{"compound": "RhN₃H₉Cl₃", "space_group": "P2₁/m", "method": "r2SCAN+rVV10 shifted to the HSE06 gap", "refractive index at 589 nm (at 32° from a)": 1.82, "refractive index at 589 nm (at 36° from c)": 1.86, "refractive index at 589 nm (along b)": 1.86, "experimental value": "RhN3H9Cl3 (phase not stated): refractive index = 1.766 (least principal value)"}
{"compound": "C₁₂H₂₀MgN₂", "space_group": "P1̄", "method": "r2SCAN+rVV10 shifted to the HSE06 gap", "refractive index at 589 nm (at 37° from b)": 1.61, "refractive index at 589 nm (at 51° from a)": 1.80, "refractive index at 589 nm (at 31° from c)": 1.95}